Within PBEsol, Zr2MoGe2 [P4/mbm, no. 127] is found to have a bulk modulus of 166 GPa. CaCuAs [P-62m, no. 189] was studied in PBEsol, where its bulk modulus equals 76 GPa. Within SevenNet-0+D3(BJ) (machine-learned potential), InGa2Al2P3Sb2 [C2, no. 5] is found to have a bulk modulus of 64 GPa. Within MACE-MPA-0 (machine-learned potential), ScNiAl [P-62m, no. 189] is found to have a bulk modulus of 100 GPa. Within SG4, Ga2Se2Te [I41md] is found to have a bulk modulus of 22 GPa. Cs3K2LiBi2 [R-3m] was studied in MACE-MPA-0 (machine-learned potential), where its bulk modulus equals 12 GPa. Sr3PbO4 [Pm-3m] was studied in PBEsol, where its bulk modulus equals 96 GPa. Within PET-OMat-S (machine-learned potential), CdSn4Se5 [I4/mmm, no. 139] is found to have a bulk modulus of 44 GPa. Within PET-OMat-S (machine-learned potential), Zr4Pd3PtIn8 [I4/mmm] is found to have a bulk modulus of 103 GPa. Within PBEsol, Mg3Y3Pd2Au [P-62m] is found to have a bulk modulus of 78 GPa. Ta4Mn6NiAu [P-3m1] was studied in PBEsol, where its bulk modulus equals 269 GPa. Pt2Ag3 [I4/mmm, no. 139] was studied in EAM (force field), where its bulk modulus equals 150 GPa. Zn5Te3Se2 [C2] was studied in Stillinger-Weber (force field), where its bulk modulus equals 71 GPa. Within PBEsol, YCuSTe [P21/c, no. 14] is found to have a bulk modulus of 74 GPa. Within r2SCAN, Mg2Cd4Y3Ag3 [Imm2, no. 44] is found to have a bulk modulus of 66 GPa. PdSeI2 [P-1, no. 2] was studied in MACE-MPA-0+D3(BJ) (machine-learned potential), where its bulk modulus equals 22 GPa.